Relaxed structures from a DFT study of Cd on Ga's site next to P on N's site in GaN (P63mc)

They can include metastable forms, forms that only their symmetry keeps from distorting, and reference structures, such as a clean host or a free molecule. Many lattices were held, and may come from another functional. Learned potentials proposed many of the starting structures, and made any amorphous part.

A supercell with the defect (1 Cd, 77 Ga, 77 N and 1 P atoms, net moment 1 μB), relaxed in HSE06:
156
Lattice="11.1438 -2.7574 5.1846 -1.592 -8.2721 10.3692 6.3679 -5.5148 -10.3692" pbc="T T T"
N 7.971 -6.438 -8.413
Ga 6.368 -7.355 -7.794
N 6.365 -7.35 -5.85
N 9.568 -7.362 -5.842
N 12.729 -7.334 -5.77
N 4.755 -4.596 -5.846
Ga 7.964 -6.459 -5.251
Ga 6.381 -9.172 -5.186
Ga 9.55 -9.189 -5.168
Ga 4.779 -6.432 -5.205
Ga 11.134 -6.426 -5.169
N 7.95 -6.469 -3.309
N 4.777 -6.45 -3.26
N 3.156 -3.667 -3.259
N 6.304 -3.639 -3.314
N 6.368 -9.191 -3.233
N 9.548 -9.187 -3.217
N 12.733 -9.188 -3.232
N 15.921 -9.193 -3.229
N 11.123 -6.421 -3.214
Ga 7.931 -4.576 -2.913
Ga 4.776 -10.104 -2.592
Ga 7.956 -10.107 -2.589
Ga 11.147 -10.11 -2.596
Ga 14.323 -10.107 -2.597
Ga 6.363 -7.353 -2.602
Ga 12.72 -7.352 -2.594
Ga 15.907 -7.358 -2.604
Ga 9.533 -7.348 -2.59
Ga 4.74 -4.609 -2.639
N 4.556 -4.728 -0.742
P 8.029 -4.63 -0.686
N 6.363 -12.872 -0.633
N 4.75 -10.143 -0.64
N 7.949 -10.108 -0.634
N 11.159 -10.118 -0.644
N 14.329 -10.091 -0.645
N 3.15 -7.396 -0.642
N 6.317 -7.43 -0.642
N 9.563 -7.402 -0.631
N 12.716 -7.345 -0.64
N 11.201 -4.577 -0.63
N 3.192 -1.843 -0.64
Ga 4.767 -11.967 0.009
Ga 7.943 -11.936 0.003
Ga 11.157 -11.949 -0.008
Ga 14.342 -11.919 0.001
Ga 6.33 -9.244 -0.001
Ga 9.572 -9.237 0
Ga 12.738 -9.184 -0.003
Ga 4.738 -6.472 -0.005
Ga 11.13 -6.425 0.01
Ga 14.311 -6.429 -0.018
Ga 3.11 -3.701 -0.016
Ga 1.602 -0.922 0.005
Ga 7.921 -6.694 0.12
Cd 6.055 -3.5 0.13
N 9.567 -14.71 1.944
N 11.149 -11.953 1.946
N 3.177 -9.194 1.948
N 6.361 -9.199 1.95
N 3.189 -3.69 1.946
N 4.772 -11.954 1.959
N 7.959 -11.949 1.956
N 14.33 -11.947 1.954
N 9.56 -9.203 1.951
N 12.735 -9.192 1.951
N 7.956 -6.489 2.033
N 1.591 -6.433 1.95
N 4.772 -6.442 1.956
N 11.129 -6.43 1.961
N 9.598 -3.652 2.039
N 6.373 -3.683 2.226
Ga 6.368 -12.87 2.585
Ga 9.559 -12.872 2.578
Ga 12.739 -12.865 2.591
Ga 4.768 -10.11 2.579
Ga 7.96 -10.106 2.578
Ga 11.149 -10.12 2.592
Ga 14.328 -10.11 2.592
Ga 3.177 -7.356 2.588
Ga 6.34 -7.371 2.63
Ga 9.566 -7.378 2.628
Ga 12.726 -7.355 2.585
Ga 1.592 -4.597 2.594
Ga 7.986 -4.614 2.622
Ga 11.175 -4.602 2.63
Ga 3.203 -1.85 2.575
Ga 4.76 -4.623 2.655
Ga 6.382 -1.816 2.656
N 6.365 -12.861 4.544
N 9.558 -12.874 4.527
N 12.722 -12.88 4.545
N 1.61 -10.107 4.535
N 4.779 -10.089 4.523
N 7.964 -10.093 4.522
N 11.134 -10.12 4.544
N 12.674 -7.367 4.537
N 3.182 -7.346 4.541
N 1.596 -4.586 4.547
N 14.316 -15.626 4.576
N 6.354 -7.354 4.569
N 9.542 -7.363 4.568
N 4.757 -4.612 4.598
N 7.978 -4.613 4.58
N 11.155 -4.601 4.572
Ga 4.739 -11.926 5.117
Ga 7.984 -11.927 5.121
Ga 12.728 -14.702 5.209
Ga 11.141 -11.953 5.182
Ga 14.308 -11.969 5.181
Ga 3.188 -9.18 5.172
Ga 6.376 -9.192 5.178
Ga 9.554 -9.197 5.193
Ga 12.725 -9.203 5.178
Ga 1.603 -6.421 5.186
Ga 4.767 -6.444 5.212
Ga 7.953 -6.443 5.2
Ga 11.12 -6.44 5.199
Ga 6.371 -3.682 5.172
Ga 9.555 -3.683 5.193
N 7.989 -11.918 7.062
N 11.14 -11.945 7.137
N 3.17 -9.172 7.115
N 6.389 -9.186 7.12
N 9.559 -9.186 7.143
N 1.59 -6.425 7.139
N 7.961 -6.434 7.149
N 11.146 -6.436 7.143
N 12.725 -14.702 7.153
N 4.776 -6.44 7.158
Ga 4.776 -10.074 7.738
Ga 9.542 -12.852 7.777
Ga 12.73 -12.864 7.773
Ga 1.602 -10.112 7.77
Ga 7.967 -10.104 7.776
Ga 11.147 -10.107 7.778
Ga 6.374 -7.354 7.787
Ga 0.004 -7.348 7.782
Ga 3.178 -7.345 7.779
Ga 9.553 -7.348 7.781
N 4.788 -9.856 9.633
N 11.159 -10.097 9.735
N 8.015 -10.027 9.736
N 3.163 -7.299 9.729
N 6.398 -7.312 9.735
N 9.57 -7.314 9.732
Ga 11.197 -11.934 10.377
Ga 3.17 -9.123 10.354
Ga 6.392 -9.146 10.371
Ga 9.595 -9.13 10.377
Ga 8.173 -11.785 10.495
N 11.154 -11.943 12.33
N 6.375 -9.191 12.332
N 9.559 -9.184 12.331
Ga 7.966 -10.082 13.004
